Calculated properties

| Compound | Space group | Case | Theory | Remark | Result |
|---|---|---|---|---|---|
| amorphous Si3N4, surface groups: 4.3 NH2/nm² + 4.3 NH/nm² | - | reaction NH2* + OctPO3H2 → C8H18O3P* + NH3 (OctPO3H2 = octylphosphonic acid), 2.33 nm² cell | rev-vdW-DF2//r2SCAN+rVV10 | not checked against measurements; its edge-sharing tetrahedra may be unusually reactive; one patch of a glass that a learned potential made; the slab has a lower form | net reaction energy with reactants and products at infinite separation and the surface annealed -1.35 eV |
| bare Rh(111) | - | reacted H2Se (split into Se (on Rh) and 2 × H (on Rh)), coverage 1.01 per nm² | r2SCAN on r2SCAN+rVV10 geometries | other products may be lower | Φ (with adsorbate) 5.10 eV |
| gaseous Co(SiH3)(CO)2⁻ | - | doublet, anion of: dicarbonyl(silyl)cobalt | ωB97X-D3(BJ) | - | cobalt–silicon distance 2.350 Å; Co(center)–C(ligand) distance 1.777 Å; θ_C-Co-C 138 degrees; bond angle ∠(C–Co–Si) 111 degrees |
| LaPdIn2 | Cmcm | r2SCAN structure, axes a < c < b | LAK | - | ballistic conductance per unit area across the (111) plane 0.419 ×10¹⁵ S/m² |